Relaxed structures from a DFT study of Co(CH2CHCH2)(CO)3 adsorbed on Si-terminated CoSi2(111) precovered with 8.1 H per nm²

They can include metastable forms and reference structures, such as a clean host or a free molecule. Learned potentials proposed many of the starting structures, and made any amorphous part.

A slab (C6Co49H17O3Si96, net moment 0.9 μB), relaxed in rev-vdW-DF2 with the first 72 atoms held:
171
Lattice="13.1029 0 0 -6.5515 11.3475 0 0 0 30" pbc="T T F"
Si 4.368 0 6
Si 10.919 0 6
Si 1.092 1.891 6
Si 7.643 1.891 6
Si -2.184 3.783 6
Si 4.368 3.783 6
Si 1.092 5.674 6
Si 7.643 5.674 6
Si -2.184 7.565 6
Si 4.368 7.565 6
Si -5.46 9.456 6
Si 1.092 9.456 6
Co 2.184 0 6.772
Co 8.735 0 6.772
Co -1.092 1.891 6.772
Co 5.46 1.891 6.772
Co 2.184 3.783 6.772
Co 8.735 3.783 6.772
Co -1.092 5.674 6.772
Co 5.459 5.674 6.772
Co -4.368 7.565 6.772
Co 2.184 7.565 6.772
Co -1.092 9.456 6.772
Co 5.459 9.456 6.772
Si 0 0 7.544
Si 6.551 0 7.544
Si 3.276 1.891 7.544
Si 9.827 1.891 7.544
Si 0 3.783 7.544
Si 6.551 3.783 7.544
Si -3.276 5.674 7.544
Si 3.276 5.674 7.544
Si 0 7.565 7.544
Si 6.551 7.565 7.544
Si -3.276 9.456 7.544
Si 3.276 9.456 7.544
Si 2.184 0 9.088
Si 8.735 0 9.088
Si -1.092 1.891 9.088
Si 5.46 1.891 9.088
Si 2.184 3.783 9.088
Si 8.735 3.783 9.088
Si -1.092 5.674 9.088
Si 5.459 5.674 9.088
Si -4.368 7.565 9.088
Si 2.184 7.565 9.088
Si -1.092 9.456 9.088
Si 5.459 9.456 9.088
Co 0 0 9.861
Co 6.551 0 9.861
Co 3.276 1.891 9.861
Co 9.827 1.891 9.861
Co 0 3.783 9.861
Co 6.551 3.783 9.861
Co -3.276 5.674 9.861
Co 3.276 5.674 9.861
Co 0 7.565 9.861
Co 6.551 7.565 9.861
Co -3.276 9.456 9.861
Co 3.276 9.456 9.861
Si 4.368 0 10.633
Si 10.919 0 10.633
Si 1.092 1.891 10.633
Si 7.643 1.891 10.633
Si -2.184 3.783 10.633
Si 4.368 3.783 10.633
Si 1.092 5.674 10.633
Si 7.643 5.674 10.633
Si -2.184 7.565 10.633
Si 4.368 7.565 10.633
Si -5.46 9.456 10.633
Si 1.092 9.456 10.633
Si 0 0.004 12.162
Si 6.554 0.004 12.161
Si 3.272 1.886 12.167
Si 9.825 1.907 12.167
Si 0.004 3.787 12.168
Si 6.551 3.785 12.17
Si -3.272 5.679 12.162
Si 3.279 5.676 12.162
Si 0.015 7.569 12.167
Si 6.554 7.569 12.175
Si -3.271 9.459 12.17
Si 3.28 9.463 12.17
Co 10.911 0.019 12.949
Co 4.366 3.772 12.95
Co -2.164 7.573 12.949
Co 4.366 0.004 12.964
Co 1.095 1.898 12.965
Co 7.648 1.901 12.964
Co -2.176 3.787 12.964
Co 1.093 5.678 12.965
Co 7.641 5.677 12.956
Co 4.372 7.576 12.958
Co -5.453 9.458 12.955
Co 1.1 9.458 12.965
Si 8.734 0.008 13.711
Si -1.088 1.897 13.713
Si 5.464 1.891 13.711
Si 2.188 3.789 13.712
Si 8.736 3.8 13.719
Si -1.089 5.681 13.713
Si 5.456 5.678 13.697
Si -4.359 7.566 13.695
Si 2.201 7.568 13.723
Si -1.084 9.465 13.71
Si 5.465 9.47 13.696
Si -4.373 11.343 13.72
Si 10.881 0.016 15.21
Si 1.104 1.911 15.226
Si 7.657 1.918 15.223
Si 4.374 3.742 15.21
Si -2.17 3.762 15.225
Si 1.067 5.673 15.226
Si 7.586 5.704 15.235
Si -2.152 7.589 15.21
Si 4.427 7.596 15.239
Si 1.112 9.429 15.225
Si 7.644 9.392 15.235
Si -2.215 11.343 15.224
Co 8.725 0.004 16.134
Co -1.093 1.893 16.137
Co 5.46 1.878 16.134
Co 2.183 3.78 16.135
Co 8.734 3.793 16.131
Co 5.423 5.647 16.057
Co -1.09 5.673 16.138
Co -4.33 7.543 16.055
Co 2.196 7.56 16.137
Co -1.081 9.462 16.133
Co 5.459 9.504 16.056
Co -4.375 11.338 16.137
Si 6.553 -0.001 16.616
Si 13.097 0.001 16.594
Si 3.271 1.885 16.62
Si 9.824 1.899 16.622
Si 0.001 3.783 16.627
Si 6.544 3.788 16.592
Si -3.275 5.682 16.591
Si 3.28 5.667 16.595
Si 0.008 7.564 16.623
Si -3.277 9.439 16.595
Si 3.29 9.461 16.596
Si 6.557 7.567 16.803
H 12.386 1.212 17.545
H 2.583 4.445 17.544
H 9.109 4.47 17.54
H 4.721 5.638 17.503
H -1.873 5.689 17.546
H -3.999 6.939 17.499
H 2.595 6.894 17.548
H 5.799 10.113 17.505
H -5.152 11.322 17.547
H 5.845 1.221 17.552
H -0.707 10.123 17.551
H 1.414 11.343 17.552
C 6.452 7.591 18.741
H 5.367 7.665 18.931
H 6.69 5.427 19.088
H 6.917 8.533 19.082
C 7.077 6.402 19.406
C 8.363 6.454 19.976
H -4.182 7.395 19.976
H 8.974 5.554 20.069
Co 6.941 6.475 21.478
C 5.194 6.823 21.619
O 4.056 7.015 21.677
C 6.904 4.76 21.955
O 6.879 3.644 22.248
C 7.918 7.191 22.804
O 8.544 7.621 23.67

A slab (C6Co49H17O3Si96, net moment 0.9 μB), relaxed in rev-vdW-DF2 with the first 72 atoms held:
171
Lattice="13.1029 0 0 -6.5515 11.3475 0 0 0 30" pbc="T T F"
Si 4.368 0 6
Si 10.919 0 6
Si 1.092 1.891 6
Si 7.643 1.891 6
Si -2.184 3.783 6
Si 4.368 3.783 6
Si 1.092 5.674 6
Si 7.643 5.674 6
Si -2.184 7.565 6
Si 4.368 7.565 6
Si -5.46 9.456 6
Si 1.092 9.456 6
Co 2.184 0 6.772
Co 8.735 0 6.772
Co -1.092 1.891 6.772
Co 5.46 1.891 6.772
Co 2.184 3.783 6.772
Co 8.735 3.783 6.772
Co -1.092 5.674 6.772
Co 5.459 5.674 6.772
Co -4.368 7.565 6.772
Co 2.184 7.565 6.772
Co -1.092 9.456 6.772
Co 5.459 9.456 6.772
Si 0 0 7.544
Si 6.551 0 7.544
Si 3.276 1.891 7.544
Si 9.827 1.891 7.544
Si 0 3.783 7.544
Si 6.551 3.783 7.544
Si -3.276 5.674 7.544
Si 3.276 5.674 7.544
Si 0 7.565 7.544
Si 6.551 7.565 7.544
Si -3.276 9.456 7.544
Si 3.276 9.456 7.544
Si 2.184 0 9.088
Si 8.735 0 9.088
Si -1.092 1.891 9.088
Si 5.46 1.891 9.088
Si 2.184 3.783 9.088
Si 8.735 3.783 9.088
Si -1.092 5.674 9.088
Si 5.459 5.674 9.088
Si -4.368 7.565 9.088
Si 2.184 7.565 9.088
Si -1.092 9.456 9.088
Si 5.459 9.456 9.088
Co 0 0 9.861
Co 6.551 0 9.861
Co 3.276 1.891 9.861
Co 9.827 1.891 9.861
Co 0 3.783 9.861
Co 6.551 3.783 9.861
Co -3.276 5.674 9.861
Co 3.276 5.674 9.861
Co 0 7.565 9.861
Co 6.551 7.565 9.861
Co -3.276 9.456 9.861
Co 3.276 9.456 9.861
Si 4.368 0 10.633
Si 10.919 0 10.633
Si 1.092 1.891 10.633
Si 7.643 1.891 10.633
Si -2.184 3.783 10.633
Si 4.368 3.783 10.633
Si 1.092 5.674 10.633
Si 7.643 5.674 10.633
Si -2.184 7.565 10.633
Si 4.368 7.565 10.633
Si -5.46 9.456 10.633
Si 1.092 9.456 10.633
Si 0 0.004 12.162
Si 6.554 0.003 12.161
Si 3.271 1.885 12.167
Si 9.825 1.906 12.167
Si 0.004 3.786 12.168
Si 6.551 3.785 12.17
Si -3.271 5.678 12.162
Si 3.279 5.676 12.162
Si 0.015 7.569 12.167
Si 6.553 7.569 12.175
Si -3.271 9.458 12.17
Si 3.279 9.463 12.17
Co 10.911 0.018 12.95
Co 4.366 3.771 12.948
Co -2.164 7.573 12.949
Co 4.365 0.003 12.964
Co 1.095 1.897 12.965
Co 7.648 1.901 12.964
Co -2.176 3.786 12.964
Co 1.093 5.678 12.965
Co 7.642 5.677 12.956
Co 4.372 7.575 12.958
Co -5.453 9.457 12.956
Co 1.1 9.457 12.965
Si 8.735 0.007 13.711
Si -1.088 1.896 13.714
Si 5.464 1.89 13.71
Si 2.188 3.788 13.711
Si 8.736 3.799 13.719
Si -1.089 5.68 13.713
Si 5.456 5.677 13.695
Si -4.359 7.565 13.695
Si 2.201 7.567 13.723
Si -1.084 9.464 13.71
Si 5.465 9.469 13.697
Si -4.373 11.343 13.721
Si 10.882 0.015 15.211
Si 1.103 1.91 15.226
Si 7.658 1.917 15.223
Si 4.373 3.739 15.208
Si -2.17 3.761 15.225
Si 1.067 5.672 15.226
Si 7.586 5.704 15.235
Si -2.152 7.588 15.21
Si 4.427 7.595 15.239
Si 1.112 9.428 15.225
Si 7.644 9.392 15.235
Si -2.215 11.341 15.224
Co 8.725 0.003 16.134
Co -1.093 1.892 16.138
Co 5.46 1.876 16.133
Co 2.183 3.778 16.135
Co 8.735 3.792 16.131
Co 5.421 5.645 16.052
Co -1.09 5.672 16.138
Co -4.33 7.543 16.056
Co 2.195 7.559 16.137
Co -1.081 9.461 16.133
Co 5.459 9.502 16.059
Co -4.375 11.337 16.137
Si 13.097 -0.001 16.595
Si 3.271 1.884 16.62
Si 9.824 1.898 16.622
Si 0.001 3.782 16.627
Si 6.543 3.786 16.588
Si -3.275 5.681 16.593
Si 3.279 5.665 16.594
Si 0.008 7.563 16.623
Si -3.276 9.439 16.596
Si 3.29 9.46 16.597
Si 0.001 11.346 16.616
Si 6.556 7.565 16.801
H 12.386 1.21 17.546
H 2.584 4.443 17.543
H 9.111 4.468 17.54
H 4.721 5.63 17.5
H -1.872 5.687 17.546
H -3.996 6.941 17.501
H 2.596 6.893 17.548
H 5.802 10.108 17.507
H -5.152 11.322 17.547
H 5.845 1.221 17.552
H -0.707 10.123 17.551
H 1.414 11.343 17.552
C 6.448 7.55 18.738
H 6.823 5.388 18.944
H 5.361 7.586 18.923
H 6.882 8.494 19.112
C 7.114 6.359 19.362
C 8.354 6.451 20.02
H 9.024 5.592 20.081
H -4.265 7.426 20.133
Co 6.84 6.221 21.414
C 5.066 6.425 21.447
O 3.916 6.524 21.425
C 6.901 4.466 21.707
O 6.94 3.324 21.872
C 7.664 6.857 22.877
O 8.19 7.234 23.831

A slab (C6Co49H17O3Si96, net moment 0.9 μB), relaxed in rev-vdW-DF2 with the first 72 atoms held:
171
Lattice="13.1029 0 0 -6.5515 11.3475 0 0 0 30" pbc="T T F"
Si 4.368 0 6
Si 10.919 0 6
Si 1.092 1.891 6
Si 7.643 1.891 6
Si -2.184 3.783 6
Si 4.368 3.783 6
Si 1.092 5.674 6
Si 7.643 5.674 6
Si -2.184 7.565 6
Si 4.368 7.565 6
Si -5.46 9.456 6
Si 1.092 9.456 6
Co 2.184 0 6.772
Co 8.735 0 6.772
Co -1.092 1.891 6.772
Co 5.46 1.891 6.772
Co 2.184 3.783 6.772
Co 8.735 3.783 6.772
Co -1.092 5.674 6.772
Co 5.459 5.674 6.772
Co -4.368 7.565 6.772
Co 2.184 7.565 6.772
Co -1.092 9.456 6.772
Co 5.459 9.456 6.772
Si 0 0 7.544
Si 6.551 0 7.544
Si 3.276 1.891 7.544
Si 9.827 1.891 7.544
Si 0 3.783 7.544
Si 6.551 3.783 7.544
Si -3.276 5.674 7.544
Si 3.276 5.674 7.544
Si 0 7.565 7.544
Si 6.551 7.565 7.544
Si -3.276 9.456 7.544
Si 3.276 9.456 7.544
Si 2.184 0 9.088
Si 8.735 0 9.088
Si -1.092 1.891 9.088
Si 5.46 1.891 9.088
Si 2.184 3.783 9.088
Si 8.735 3.783 9.088
Si -1.092 5.674 9.088
Si 5.459 5.674 9.088
Si -4.368 7.565 9.088
Si 2.184 7.565 9.088
Si -1.092 9.456 9.088
Si 5.459 9.456 9.088
Co 0 0 9.861
Co 6.551 0 9.861
Co 3.276 1.891 9.861
Co 9.827 1.891 9.861
Co 0 3.783 9.861
Co 6.551 3.783 9.861
Co -3.276 5.674 9.861
Co 3.276 5.674 9.861
Co 0 7.565 9.861
Co 6.551 7.565 9.861
Co -3.276 9.456 9.861
Co 3.276 9.456 9.861
Si 4.368 0 10.633
Si 10.919 0 10.633
Si 1.092 1.891 10.633
Si 7.643 1.891 10.633
Si -2.184 3.783 10.633
Si 4.368 3.783 10.633
Si 1.092 5.674 10.633
Si 7.643 5.674 10.633
Si -2.184 7.565 10.633
Si 4.368 7.565 10.633
Si -5.46 9.456 10.633
Si 1.092 9.456 10.633
Si 0 0.006 12.166
Si 6.553 0.005 12.16
Si 3.272 1.888 12.168
Si 9.824 1.908 12.167
Si 0.006 3.787 12.168
Si 6.55 3.789 12.169
Si -3.27 5.679 12.163
Si 3.278 5.675 12.161
Si 0.015 7.567 12.166
Si 6.553 7.57 12.175
Si -3.272 9.459 12.172
Si 3.279 9.464 12.167
Co 10.911 0.021 12.946
Co -2.162 7.573 12.948
Co 4.365 0.004 12.964
Co 1.095 1.897 12.969
Co 7.646 1.905 12.961
Co -2.175 3.786 12.967
Co 4.366 3.775 12.952
Co 1.094 5.679 12.967
Co 7.643 5.678 12.956
Co 4.37 7.572 12.952
Co -5.455 9.46 12.961
Co 1.097 9.457 12.961
Si 8.732 0.01 13.705
Si -1.087 1.896 13.717
Si 5.463 1.894 13.711
Si 2.189 3.789 13.714
Si 8.736 3.8 13.72
Si -1.087 5.68 13.716
Si 5.457 5.68 13.699
Si -4.357 7.566 13.693
Si 2.2 7.568 13.724
Si -1.086 9.465 13.711
Si 5.46 9.47 13.689
Si -4.373 11.345 13.724
Si 10.872 0.017 15.206
Si 1.101 1.904 15.237
Si 7.655 1.922 15.221
Si -2.168 3.761 15.228
Si 4.378 3.751 15.213
Si 1.071 5.681 15.229
Si 7.591 5.707 15.234
Si -2.147 7.588 15.21
Si 4.413 7.59 15.227
Si 1.095 9.431 15.214
Si 7.633 9.386 15.249
Si -2.206 11.345 15.223
Co 5.461 9.51 16.042
Co 8.716 0.004 16.117
Co -1.094 1.893 16.148
Co 5.462 1.885 16.136
Co 2.187 3.787 16.137
Co 8.736 3.792 16.134
Co -1.084 5.672 16.141
Co 5.431 5.66 16.065
Co -4.321 7.542 16.051
Co 2.201 7.575 16.146
Co -1.08 9.461 16.136
Co -4.357 11.343 16.14
Si 6.552 0.002 16.615
Si 3.276 1.894 16.621
Si 9.823 1.894 16.62
Si 0.005 3.781 16.632
Si 6.545 3.795 16.597
Si -3.27 5.68 16.593
Si 3.283 5.676 16.599
Si 0.011 7.564 16.63
Si -3.274 9.441 16.594
Si 3.291 9.476 16.593
Si -6.545 11.336 16.579
Si 6.575 7.589 16.8
H 12.396 1.183 17.548
H 2.581 4.451 17.546
H 9.111 4.473 17.542
H -1.87 5.69 17.547
H 4.718 5.651 17.511
H -3.998 6.94 17.496
H 4.762 9.559 17.495
H -5.14 11.326 17.548
H 1.426 11.331 17.543
H 5.853 1.226 17.553
H 2.594 6.912 17.554
H -0.705 10.126 17.552
C 6.466 7.628 18.738
H 5.378 7.663 18.924
H 6.772 5.478 19.116
H 6.893 8.591 19.07
C 7.13 6.469 19.418
C 8.413 6.571 19.985
H -4.159 7.528 19.964
H 9.051 5.692 20.095
Co 6.991 6.584 21.487
C 5.231 6.864 21.62
O 4.087 7.012 21.673
C 7.03 4.885 22.02
O 7.058 3.78 22.352
C 7.937 7.378 22.791
O 8.542 7.86 23.646

A slab (C6Co49H17O3Si96, net moment 0.9 μB), relaxed in rev-vdW-DF2 with the first 72 atoms held:
171
Lattice="13.1029 0 0 -6.5515 11.3475 0 0 0 30" pbc="T T F"
Si 4.368 0 6
Si 10.919 0 6
Si 1.092 1.891 6
Si 7.643 1.891 6
Si -2.184 3.783 6
Si 4.368 3.783 6
Si 1.092 5.674 6
Si 7.643 5.674 6
Si -2.184 7.565 6
Si 4.368 7.565 6
Si -5.46 9.456 6
Si 1.092 9.456 6
Co 2.184 0 6.772
Co 8.735 0 6.772
Co -1.092 1.891 6.772
Co 5.46 1.891 6.772
Co 2.184 3.783 6.772
Co 8.735 3.783 6.772
Co -1.092 5.674 6.772
Co 5.459 5.674 6.772
Co -4.368 7.565 6.772
Co 2.184 7.565 6.772
Co -1.092 9.456 6.772
Co 5.459 9.456 6.772
Si 0 0 7.544
Si 6.551 0 7.544
Si 3.276 1.891 7.544
Si 9.827 1.891 7.544
Si 0 3.783 7.544
Si 6.551 3.783 7.544
Si -3.276 5.674 7.544
Si 3.276 5.674 7.544
Si 0 7.565 7.544
Si 6.551 7.565 7.544
Si -3.276 9.456 7.544
Si 3.276 9.456 7.544
Si 2.184 0 9.088
Si 8.735 0 9.088
Si -1.092 1.891 9.088
Si 5.46 1.891 9.088
Si 2.184 3.783 9.088
Si 8.735 3.783 9.088
Si -1.092 5.674 9.088
Si 5.459 5.674 9.088
Si -4.368 7.565 9.088
Si 2.184 7.565 9.088
Si -1.092 9.456 9.088
Si 5.459 9.456 9.088
Co 0 0 9.861
Co 6.551 0 9.861
Co 3.276 1.891 9.861
Co 9.827 1.891 9.861
Co 0 3.783 9.861
Co 6.551 3.783 9.861
Co -3.276 5.674 9.861
Co 3.276 5.674 9.861
Co 0 7.565 9.861
Co 6.551 7.565 9.861
Co -3.276 9.456 9.861
Co 3.276 9.456 9.861
Si 4.368 0 10.633
Si 10.919 0 10.633
Si 1.092 1.891 10.633
Si 7.643 1.891 10.633
Si -2.184 3.783 10.633
Si 4.368 3.783 10.633
Si 1.092 5.674 10.633
Si 7.643 5.674 10.633
Si -2.184 7.565 10.633
Si 4.368 7.565 10.633
Si -5.46 9.456 10.633
Si 1.092 9.456 10.633
Si 6.553 0.004 12.165
Si 3.284 1.886 12.173
Si 9.829 1.902 12.176
Si 0.006 3.784 12.177
Si 6.563 3.789 12.173
Si -3.27 5.68 12.167
Si 3.281 5.679 12.169
Si 0.003 7.569 12.167
Si 6.546 7.578 12.179
Si -3.274 9.461 12.173
Si 3.276 9.461 12.177
Si 6.547 11.343 12.164
Co 10.911 0.012 12.95
Co 1.101 1.884 12.933
Co 4.381 3.775 12.936
Co 1.088 5.688 12.95
Co 7.639 5.69 12.944
Co 4.366 0.002 12.968
Co 7.652 1.9 12.958
Co -2.175 3.784 12.96
Co -2.171 7.577 12.95
Co 4.37 7.574 12.965
Co 1.091 9.449 12.954
Co -5.455 9.458 12.961
Si 8.733 0.005 13.706
Si -1.084 1.891 13.707
Si 5.476 1.892 13.721
Si 2.189 3.785 13.679
Si 8.74 3.802 13.71
Si -1.093 5.674 13.722
Si 5.458 5.679 13.705
Si -4.362 7.569 13.706
Si 2.198 7.566 13.731
Si -1.089 9.465 13.723
Si 5.457 9.47 13.716
Si -4.372 11.343 13.731
Si 4.337 0.007 15.235
Si 10.86 0.045 15.233
Si 1.114 1.899 15.201
Si 7.7 1.924 15.24
Si 4.383 3.739 15.204
Si 10.932 3.727 15.246
Si 1.062 5.67 15.218
Si 7.585 5.715 15.227
Si -2.16 7.587 15.215
Si 1.1 9.418 15.216
Si 7.641 9.402 15.245
Si 4.412 7.578 15.261
Co 2.193 3.787 16.005
Co -1.056 1.883 16.072
Co 5.478 1.876 16.121
Co 8.732 3.829 16.06
Co -1.099 5.671 16.123
Co 5.432 5.654 16.065
Co -4.338 7.556 16.068
Co 2.191 7.563 16.143
Co -1.088 9.453 16.142
Co 5.454 9.506 16.068
Co -4.364 11.342 16.15
Co 2.147 11.326 16.069
Si -0.002 0.012 16.592
Si 3.268 1.938 16.637
Si 0.049 3.784 16.615
Si 6.553 3.793 16.576
Si 3.253 5.613 16.631
Si -3.28 5.68 16.582
Si 0.007 7.554 16.63
Si -3.278 9.445 16.613
Si 3.282 9.466 16.586
Si 0.005 11.341 16.608
Si 9.828 1.9 16.799
Si 6.552 7.574 16.821
H 5.856 1.228 17.546
H 12.373 1.255 17.514
H 9.085 4.431 17.503
H 4.719 5.622 17.507
H -1.874 5.658 17.538
H 2.583 6.879 17.549
H 9.096 6.924 17.502
H 5.787 10.123 17.511
H 1.453 11.33 17.517
H -0.696 10.121 17.553
H -5.156 11.34 17.554
H 9.817 1.893 18.304
C 6.45 7.591 18.76
H 5.365 7.665 18.952
H 6.678 5.426 19.097
H 6.917 8.531 19.104
C 7.075 6.396 19.415
C 8.365 6.437 19.975
H -4.173 7.374 19.978
H 8.97 5.532 20.06
Co 6.955 6.464 21.489
C 5.212 6.835 21.654
O 4.08 7.046 21.728
C 6.888 4.743 21.943
O 6.846 3.623 22.216
C 7.953 7.14 22.821
O 8.591 7.543 23.691

A slab (C6Co49H17O3Si96), relaxed in rev-vdW-DF2 with the first 72 atoms held:
171
Lattice="13.1029 0 0 -6.5515 11.3475 0 0 0 30" pbc="T T F"
Si 4.368 0 6
Si 10.919 0 6
Si 1.092 1.891 6
Si 7.643 1.891 6
Si -2.184 3.783 6
Si 4.368 3.783 6
Si 1.092 5.674 6
Si 7.643 5.674 6
Si -2.184 7.565 6
Si 4.368 7.565 6
Si -5.46 9.456 6
Si 1.092 9.456 6
Co 2.184 0 6.772
Co 8.735 0 6.772
Co -1.092 1.891 6.772
Co 5.46 1.891 6.772
Co 2.184 3.783 6.772
Co 8.735 3.783 6.772
Co -1.092 5.674 6.772
Co 5.459 5.674 6.772
Co -4.368 7.565 6.772
Co 2.184 7.565 6.772
Co -1.092 9.456 6.772
Co 5.459 9.456 6.772
Si 0 0 7.544
Si 6.551 0 7.544
Si 3.276 1.891 7.544
Si 9.827 1.891 7.544
Si 0 3.783 7.544
Si 6.551 3.783 7.544
Si -3.276 5.674 7.544
Si 3.276 5.674 7.544
Si 0 7.565 7.544
Si 6.551 7.565 7.544
Si -3.276 9.456 7.544
Si 3.276 9.456 7.544
Si 2.184 0 9.088
Si 8.735 0 9.088
Si -1.092 1.891 9.088
Si 5.46 1.891 9.088
Si 2.184 3.783 9.088
Si 8.735 3.783 9.088
Si -1.092 5.674 9.088
Si 5.459 5.674 9.088
Si -4.368 7.565 9.088
Si 2.184 7.565 9.088
Si -1.092 9.456 9.088
Si 5.459 9.456 9.088
Co 0 0 9.861
Co 6.551 0 9.861
Co 3.276 1.891 9.861
Co 9.827 1.891 9.861
Co 0 3.783 9.861
Co 6.551 3.783 9.861
Co -3.276 5.674 9.861
Co 3.276 5.674 9.861
Co 0 7.565 9.861
Co 6.551 7.565 9.861
Co -3.276 9.456 9.861
Co 3.276 9.456 9.861
Si 4.368 0 10.633
Si 10.919 0 10.633
Si 1.092 1.891 10.633
Si 7.643 1.891 10.633
Si -2.184 3.783 10.633
Si 4.368 3.783 10.633
Si 1.092 5.674 10.633
Si 7.643 5.674 10.633
Si -2.184 7.565 10.633
Si 4.368 7.565 10.633
Si -5.46 9.456 10.633
Si 1.092 9.456 10.633
Si 0.002 0.004 12.167
Si 6.554 0.005 12.167
Si 3.279 1.895 12.167
Si 9.829 1.896 12.167
Si 0.003 3.786 12.16
Si 6.553 3.786 12.159
Si -3.273 5.679 12.165
Si 3.278 5.679 12.168
Si 0.003 7.57 12.166
Si 6.554 7.57 12.166
Si -3.273 9.461 12.16
Si 3.278 9.461 12.159
Co 4.373 0.01 12.964
Co 10.924 0.009 12.962
Co 1.099 1.892 12.962
Co 7.649 1.893 12.964
Co -2.186 3.789 12.961
Co 4.366 3.788 12.962
Co 1.097 5.684 12.962
Co 7.649 5.683 12.961
Co -2.178 7.566 12.961
Co 4.373 7.568 12.961
Co -5.461 9.463 12.963
Co 1.091 9.462 12.962
Si 2.19 0.003 13.711
Si 8.741 0.003 13.709
Si -1.086 1.902 13.706
Si 5.465 1.902 13.71
Si 2.183 3.789 13.709
Si 8.735 3.789 13.709
Si -1.086 5.676 13.709
Si 5.465 5.676 13.707
Si -4.362 7.575 13.707
Si 2.19 7.575 13.708
Si -1.092 9.463 13.709
Si 5.459 9.463 13.709
Si 4.382 0.029 15.225
Si 10.935 0.026 15.221
Si 1.11 1.866 15.222
Si 7.659 1.867 15.224
Si 4.335 3.781 15.223
Si 10.888 3.785 15.22
Si 1.106 5.701 15.222
Si 7.659 5.699 15.22
Si -2.168 7.537 15.22
Si 4.384 7.541 15.221
Si 1.063 9.456 15.221
Si 7.613 9.458 15.222
Co -1.088 1.901 16.121
Co 5.463 1.9 16.135
Co 2.173 3.784 16.129
Co 8.728 3.782 16.133
Co -1.089 5.668 16.132
Co 5.464 5.668 16.122
Co -4.365 7.57 16.129
Co 2.19 7.573 16.131
Co -1.1 9.454 16.128
Co 5.453 9.458 16.134
Co -4.362 11.34 16.135
Co 2.19 11.34 16.132
Si -0.001 0.005 16.614
Si 3.272 1.897 16.63
Si 9.83 1.891 16.613
Si -0.002 3.783 16.607
Si 6.552 3.787 16.605
Si -3.277 5.674 16.613
Si 3.277 5.674 16.611
Si 0.002 7.564 16.614
Si 6.551 7.564 16.612
Si -3.276 9.452 16.599
Si 3.277 9.457 16.609
Si 0.003 11.346 16.608
H -0.713 2.563 17.538
H 5.847 2.57 17.548
H 1.411 3.786 17.546
H 7.96 3.784 17.549
H -0.709 5.002 17.548
H 5.848 5.012 17.54
H -3.979 8.233 17.545
H 2.571 8.236 17.548
H -1.867 9.429 17.542
H -3.995 10.662 17.547
H 2.57 10.677 17.549
H 4.687 9.455 17.55
H 4.495 0.246 18.709
O 4.162 4.364 19.741
C 4.548 0.228 19.799
O 0.682 1.633 19.77
H 6.157 1.675 19.914
C 1.793 1.659 20.086
C 3.88 3.292 20.066
H -3.808 10.402 20.074
C 5.467 1.053 20.487
C -2.996 10.932 20.575
Co 3.461 1.686 20.659
H 5.793 0.792 21.495
H -2.764 10.587 21.584
C 3.372 1.86 22.447
O 3.273 2.015 23.584
